Computed values

PBEsol run on rhombohedral Al3 Cu1 Nb2 (space group R-3m, #166), neutral Al vacancy, 24-atom supercell, elemental reference states finished: defect formation energy = 3.02 eV
r2SCAN run on tetragonal Al1 Cu1 Pt2 (space group I4/mmm, #139), neutral Cu vacancy, 32-atom supercell, elemental reference states finished: defect formation energy = 0.69 eV
r2SCAN run on orthorhombic Al4 Cu1 Ru3 (space group Pmmm, #47), neutral Ru vacancy (14-fold site), 32-atom supercell, elemental reference states finished: defect formation energy = 2.03 eV
LDA run on monoclinic Ga2 Se3 (space group C2/m, #12), neutral interstitial Se, 30-atom host supercell, Ga-rich regime (remark: doubtful: it includes the strain energy of another functional's geometry) finished: defect formation energy = 1.28 eV
PBEsol run on tetragonal In3 Pd12 Pt1 (space group P4/mmm, #123), neutral In vacancy (site 2 of 2), 32-atom supercell, elemental reference states finished: defect formation energy = 3.63 eV
TPSS run on monoclinic Ge1 Mg2 O8 Si2 (space group C2/m, #12), neutral Ge antisite on the Si site, 26-atom supercell, elemental reference states (remark: doubtful: it includes the strain energy of another functional's geometry) finished: defect formation energy = 3.26 eV
rSCAN run on HfFe4Pt (space group F-43m), neutral Pt vacancy, 24-atom cell, from the pure elements (remark: doubtful: it includes the strain energy of another functional's geometry) finished: defect formation energy = 4.14 eV
PBEsol run on GaAlB2P4 (space group Pm), neutral Al-on-Ga antisite, 64-atom cell, from the pure elements (remark: doubtful: the cell isn't fully relaxed) finished: defect formation energy = -0.18 eV
rev-vdW-DF2 run on monoclinic Ge8 S3 Se4 Te1 (space group Pm, #6), neutral S vacancy (site 3 of 3), 32-atom supercell, elemental reference states (remark: doubtful: it includes the strain energy of another functional's geometry) finished: defect formation energy = 2.41 eV
vdW-DF2 run on triclinic Mg11 Ni1 Sr1 (space group P-1, #2), neutral N at an interstitial site, 26-atom supercell, elemental reference states finished: defect formation energy = -1.56 eV
SevenNet-0 (machine-learned potential) run on MgCdZnO3 (space group P-4m2), neutral Zn vacancy, 48-atom cell, from the pure elements finished: defect formation energy = 5.25 eV
SevenNet-0 (machine-learned potential) run on tetragonal In2 Ni9 Sb1 (space group P4/mmm, #123), neutral In vacancy, 48-atom supercell, elemental reference states finished: defect formation energy = 2.20 eV
HSE06 run on orthorhombic Ag3 In1 Mg2 (space group Cmmm, #65), neutral H at an interstitial site, 36-atom supercell, elemental reference states (remark: doubtful: it includes the strain energy of another functional's geometry) finished: defect formation energy = 0.65 eV
HSE06 run on tetragonal Ga4 La3 Y1 (space group P4/mmm, #123), neutral La vacancy (8-fold site), 32-atom supercell, elemental reference states (remark: doubtful: it includes the strain energy of another functional's geometry) finished: defect formation energy = 2.50 eV
LDA run on trigonal Al3 N2 Y9 (space group P-3m1, #164), neutral Al vacancy (site 2 of 2), 28-atom supercell, elemental reference states (remark: doubtful: it includes the strain energy of another functional's geometry) finished: defect formation energy = 3.19 eV
r2SCAN run on orthorhombic Ag4 Al1 Au1 (space group Cmmm, #65), neutral Au antisite on the Al site, 36-atom supercell, elemental reference states finished: defect formation energy = 0.14 eV
HSE06 run on rhombohedral Mg1 Pd4 Ti2 Zn1 (space group R-3m, #166), neutral Pd antisite on the Mg site, 32-atom supercell, elemental reference states (remark: doubtful: it includes the strain energy of another functional's geometry) finished: defect formation energy = 0.24 eV
HSE06 run on Ca2YCu9 (space group C2/m), neutral Cu vacancy (site 2 of 3), 36-atom cell, from the pure elements (remark: doubtful: it includes the strain energy of another functional's geometry) finished: defect formation energy = 0.91 eV
HSE06 run on tetragonal Al2 Rh1 Zr1 (space group P4/mmm, #123), neutral Al vacancy, 32-atom supercell, elemental reference states (remark: doubtful: it includes the strain energy of another functional's geometry) finished: defect formation energy = 3.09 eV
r2SCAN run on trigonal Al1 B2 P3 (space group P3m1, #156), neutral Al vacancy (site 1 of 2), 36-atom supercell, elemental reference states finished: defect formation energy = 1.50 eV
rev-vdW-DF2 run on Zr3S4Te2 (space group P3m1), neutral Zr vacancy (site 3 of 3), 36-atom cell, from the pure elements (remark: doubtful: it includes the strain energy of another functional's geometry) finished: defect formation energy = 4.75 eV
MACE-MPA-0 (machine-learned potential) run on hexagonal C2 Cu1 Sb1 Sc4 (space group P-6m2, #187), neutral Sb antisite on the Cu site, 32-atom supercell, elemental reference states finished: defect formation energy = -2.16 eV
HSE06+D3(BJ) run on monoclinic Bi2 Sb2 Se1 Te5 (space group C2/m, #12), neutral Sb vacancy, 40-atom supercell, elemental reference states (remark: doubtful: it includes the strain energy of another functional's geometry) finished: defect formation energy = 2.98 eV
LDA run on ZrTi2GeO8 (space group Cm), neutral Ti interstitial, 36-atom cell, from the pure elements (remark: doubtful: it includes the strain energy of another functional's geometry) finished: defect formation energy = -0.57 eV